Computed values

ZrNi4P2 (P42/mnm) by DFT (r2SCAN) -> formation enthalpy -0.8 eV atom⁻¹
LiMg14GaS16 (I4/mmm) by hybrid DFT (HSE06) -> volume 17 Å^3/atom